{"compound": "intermetallic Sc₄Rh₂Pt", "space_group": "R-3m", "method": "r²SCAN", "mean atomic volume [Å3/atom]": 18.8}
{"compound": "Ba2LaUS6", "space_group": "P21/c", "method": "r2SCAN+rVV10", "uranium 5f occupation number per atom": 2.8, "DOS-weighted average of E − E_VBM over occupied U 5f states [eV]": -0.92, "sulfur 3p occupation number per atom": 4.8, "DOS-weighted average of E − E_VBM over occupied S 3p states [eV]": -1.82}
{"compound": "Co7Ge3", "space_group": "C2/m", "method": "r²SCAN", "magnetization [T]": 1.01, "spin polarisation P(EF) [%]": -34}
{"compound": "thallium strontium lanthanum bromide (TlSrLaBr₆)", "space_group": "P-31c", "method": "r2SCAN+rVV10", "in-plane (ab) hole effective mass [m_0]": 0.80, "c-axis hole effective mass [m_0]": 0.89}
{"compound": "yttrium uranium plutonium oxide (Y₂UPuO₈)", "space_group": "Pmmm", "method": "r²SCAN", "electron effective mass me* along the a direction [m_0]": 1.2, "effective electron mass in the b direction [m_0]": 24}
{"compound": "Sn₅Te₄Se", "space_group": "I4/mmm", "method": "r2SCAN+rVV10", "nearest-neighbour bond length d(Sn–Se) [angstrom]": 2.99, "nearest-neighbour bond length d(Sn–Te) [angstrom]": 3.12}
{"compound": "Na3Mn2PuO6", "space_group": "C2/m", "method": "r2SCAN+U", "nearest-neighbour bond length d(Pu–O) [angstrom]": 2.15, "nearest-neighbour bond length d(Mn–O) [angstrom]": 2.22, "nearest-neighbour bond length d(Na–O) [angstrom]": 2.40}
{"compound": "hafnium zirconium silicide (HfZrSi)", "space_group": "Fmmm", "method": "r²SCAN", "ε″ (interband, 0.5 eV)": 46, "ε″ (interband, 0.75 eV)": 32, "ε″ (interband, 1 eV)": 30, "ε″ (interband, 1.25 eV)": 26, "ε″ (interband, 1.5 eV)": 22, "ε″ (interband, 2 eV)": 18}